Computed values

formula; symmetry; functional; remark; result
Bi(TeO3)F; P2_1/m; DFT-r2SCAN; -; "bismuth electric field gradient (Vzz) -32.1 ×10²¹ V/m²; EFG asymmetry (Bi) 0.73; modulus of the bismuth nuclear quadrupole coupling e²Qq/h 328 MHz; position of the highest-frequency peak in the bismuth NQR spectrum 52.2 MHz; tellurium electric field gradient (Vzz) -45.6 ×10²¹ V/m²; EFG asymmetry (Te) 0.06"
CsBiSeS; R3m; r²SCAN+rVV10; -; "modulus of the bismuth nuclear quadrupole coupling e²Qq/h 16.8 MHz; position of the highest-frequency peak in the bismuth NQR spectrum 2.80 MHz; selenium electric field gradient (Vzz) -2.16 ×10²¹ V/m²; EFG asymmetry (Se) 0.00; sulfur electric field gradient (Vzz) -2.19 ×10²¹ V/m²; EFG asymmetry (S) 0.00"
BiRhTe; Pmn2_1; DFT-r2SCAN; -; "5s orbital population per Te atom (occupied states) 1.8; barycentre of the filled part of the Te 5s band referenced to the Fermi energy -11.96 eV; 5p orbital population per Te atom (occupied states) 4.1; barycentre of the filled part of the Te 5p band referenced to the Fermi energy -3.75 eV"
Ni3TeO8; P2; r²SCAN+U; -; "tellurium electric field gradient (Vzz) -2.05 ×10²¹ V/m²; EFG asymmetry (Te) 0.77"
MgCd3(SeO3)4; P-1; DFT-r2SCAN; -; "nearest-neighbour bond length d(Se–O) 1.67 Å; nearest-neighbour bond length d(Mg–O) 2.06 Å; nearest-neighbour bond length d(Cd–O) 2.22 Å"
Ba3PdI2; Immm; DFT-HSE06; -; calculated electronic band gap 0.00 eV
YRhAl; Pnma; DFT-r2SCAN; -; "4d orbital population per Y atom (occupied states) 2.0; barycentre of the filled part of the Y 4d band referenced to the Fermi energy -2.42 eV; 4d orbital population per Rh atom (occupied states) 8.5; barycentre of the filled part of the Rh 4d band referenced to the Fermi energy -2.60 eV; 3p orbital population per Al atom (occupied states) 2.1; barycentre of the filled part of the Al 3p band referenced to the Fermi energy -2.80 eV"
MgMn3Br8; R-3m; r²SCAN+U+rVV10; -; "density of states effective mass for electrons 4.0 m_e; conduction-band effective DOS at room temperature 2e+20 per cm³; separation between the lowest conduction band and the next one of the same spin 0.01 eV; hole effective mass mh* 3.0 m_e; effective hole mass for density of states calculations 6.6 m_e; effective density of states for holes at room temperature 4.3e+20 per cm³"
La2SeF4; R-3m; r²SCAN shifted to the HSE06 gap; -; "n⊥c (λ = 589 nm) 2.05; nc(589 nm) 2.06"
BaSrGe3; Cmmm; DFT-r2SCAN; -; mean imaginary dielectric constant ε₂ due to interband transitions at wavelengths of 800 to 2500 nm 11
LaMnC2; Amm2; DFT-r2SCAN; -; "elastic stiffness C11 186 GPa; elastic stiffness C12 48.1 GPa; elastic stiffness C13 69.6 GPa; elastic stiffness C22 288 GPa; elastic stiffness C23 97.2 GPa; elastic stiffness C33 253 GPa"
Y3PtTe; P2_1/m; r²SCAN+rVV10; -; "absorption cross section per particle volume (C_abs/V) for a small sphere immersed in water, 400 to 700 nm 23 μm²/μm³; absorption cross section per particle volume (C_abs/V) for a small sphere immersed in water, 700 to 1350 nm 6.6 μm²/μm³"
ordered Ba0.5Ca0.5Ag2In; R-3m; DFT-r2SCAN; -; "reflectance dip wavelength 400 nm; reflectivity at the dip 35 %"
Mn4Al3; C2/m; DFT-r2SCAN; metallic, and in good metals electrons carry most of the heat; "K/μ 1.32; longitudinal speed of sound 5.52 km s⁻¹; shear-wave speed cs 3.39 km s⁻¹; average sound velocity 3.74 km s⁻¹; Debye temp. 457 K; minimal lattice thermal conductivity (k_min) 1.2 W m-1 K-1"
Heusler TmAu2In; Fm-3m; DFT-r2SCAN; -; "optical reflectivity R at 450 nm 58 %; optical reflectivity R at 550 nm 79 %; optical reflectivity R at 633 nm 82 %; optical reflectivity R at 650 nm 83 %"
VNi3Ga2; P4/mmm; DFT-r2SCAN; -; "optical reflectivity R at 450 nm 47 %; optical reflectivity R at 550 nm 49 %; optical reflectivity R at 633 nm 49 %; optical reflectivity R at 650 nm 50 %"
TlAuCl3; C2/m; r²SCAN+rVV10 shifted to the HSE06 gap; -; "RI at 589 nm (31° from the c axis) 2.01; index of refraction along b at a wavelength of 589 nm 2.62; principal refractive index at 589 nm (34° from a) 2.77"
Ba4PdSn; C2/c; DFT-r2SCAN; -; volume 44.3 A^3/atom
Ba2NbMoO6; Fm-3m; r²SCAN+U; -; K0 166 GPa
Fe2TiAl; P4/mmm; DFT-r2SCAN; -; "plasma energy 4.37 eV; Fermi-surface rms average of vF 4.35 ×10⁵ m/s; electrical resistivity times electron MFP 12.5 ×10⁻¹⁶ Ω m²; smallest intraband plasma frequency 3.83 eV; maximum plasma frequency 4.62 eV; resistivity scaling figure of merit ρλ for the best axis 11.7 ×10⁻¹⁶ Ω m²"
SrPdCuGa2; I-4m2; DFT-r2SCAN; -; "4d orbital population per Pd atom (occupied states) 9.4; barycentre of the filled part of the Pd 4d band referenced to the Fermi energy -3.35 eV; 3d orbital population per Cu atom (occupied states) 9.7; barycentre of the filled part of the Cu 3d band referenced to the Fermi energy -3.10 eV; 4s orbital population per Ga atom (occupied states) 1.4; barycentre of the filled part of the Ga 4s band referenced to the Fermi energy -6.42 eV"
LiCl2; P-1; r²SCAN+rVV10 shifted to the HSE06 gap; -; "n∞ 1.82; optical permittivity ε_opt 3.32; refractive index at 589 nm 1.88; optical anisotropy Δn in the long-wavelength limit 0.604; birefringence (λ = 589 nm) 0.713; direct-transition absorption onset at α = 1 × 10⁴ cm⁻¹ 4.15 eV"
Cs3La3ZrSe8; R-3m; r²SCAN+rVV10; -; "me* (∥ ab) 0.60 m_e; effective mass of electrons along the crystallographic c axis 1.4 m_e"
C17H19NO2; P2_1; r²SCAN+rVV10; -; "avg. Bader vol. (C) 9.1 Å^3; avg. Bader vol. (H) 6.4 Å^3; avg. Bader vol. (O) 16.2 Å^3; avg. Bader vol. (N) 14.3 Å^3"